Al4GaP5 [I-4m2]
functional: r2SCAN meta-GGA
ΔE_f: -0.70 eV/atom

CuGaSe2 [R-3m]
functional: SCAN
remark: doubtful: it includes the strain energy of another functional's geometry
ΔE_f: -0.24 eV/atom
observed: CuGaSe2 (I-42d): formation enthalpy = -316.6 kJ/mol

AuWHf2 [P4/mmm]
functional: GGA-PBEsol
ΔE_f: -0.28 eV/atom

Zr2Nb3Sc [P-62m]
functional: r2SCAN meta-GGA
ΔE_f: 0.23 eV/atom